| Formula | Space group | System | Method | Remark | Result | measured |
|---|---|---|---|---|---|---|
| Ru2PtPdNi4 | Pmm2 | -1% biaxial strain in the (010) plane | r2SCAN meta-GGA | - | DOS within ~0.2 eV of E$_F$ 1.617 states/eV per atom; E$_{strain}$ 2.280 meV/atom; mean biaxial stress (tension positive) -3.037 GPa | - |
| rhombohedral CaPd$_4$O$_8$ | R$\bar{3}$m, No. 166 | under biaxial strain of +1.5% in the (0001) plane | BEEF-vdW | - | atomic volume 15 Å³ per atom | - |
| rhombohedral SrNiCuSi | R3m, No. 160 | - | r2SCAN meta-GGA | - | calculated band-gap energy 0.0 eV | - |
| Hf3Zr3PtPd | R3 | - | r2SCAN+rVV10 | - | E$_{form}$ -0.4 eV/atom | - |
| HfV2N | P4/nmm | - | DFT (PBEsol) | doubtful: the cell is unstable against strain in DFT | polycrystalline shear modulus in the Voigt-Reuss-Hill approximation 72.94 GPa; VRH Young's modulus 197.7 GPa; single-crystal elastic constant C11 374.2 GPa; single-crystal elastic constant C12 194.9 GPa; single-crystal elastic constant C13 134.1 GPa; single-crystal elastic constant C33 379.9 GPa | - |
| 4H-ZnS | - | (11$\bar{2}$0) in-plane biaxial strain of +1%, no out-of-plane cell relaxation | GW (G0W0@r2SCAN) | - | optical absorption threshold at 10 per micron 4.685 eV; spectral reflectance at 589 nm 16.10 %; refractive index at 589 nm 2.340; Im(ñ) at 589 nm 0.000; refractive index at 193 nm 3.043; Im(ñ) at 193 nm 1.257 | unstrained ZnS (phase not stated): refractive index 2.356 (298 K) |
| tetragonal MgMnCu$_2$N | P4/mmm, No. 123 | - | r2SCAN meta-GGA | - | spectral reflectance at 589 nm 45.30 %; refractive index at 589 nm 2.168; Im(ñ) at 589 nm 2.412; refractive index at 193 nm 1.369; Im(ñ) at 193 nm 1.714 | - |
| tetragonal SrNiSn$_2$Ge | I4mm, No. 107 | - | HSE06 hybrid DFT | - | E$_{form}$ -0.4 eV/atom | - |
| tetragonal VMo$_2$SiN$_2$ | P4mm, No. 99 | - | HSE06 hybrid DFT | - | DOS within ~0.2 eV of E$_F$ 0.315 states/eV per atom | - |
| rhombohedral Ni$_2$PdIn$_4$ | R$\bar{3}$m, No. 166 | - | DFT (PBEsol) | - | calculated band-gap energy 0.0 eV | - |
| orthorhombic TiNbRh$_6$Tl$_4$ | Cmmm, No. 65 | - | r2SCAN+SOC | - | DOS within ~0.4 eV of E$_F$ 0.614 states/eV per atom | - |
| monoclinic TiVCr$_2$N$_4$ | P2/m, No. 10 | - | MACE-MPA-0 (machine-learned potential) | - | frequency of the highest optical mode at Γ in the computed cell 524.8 cm⁻¹; relative energy E$_{rel}$ (reference: Pmmm ordering) -1.979 meV/atom | - |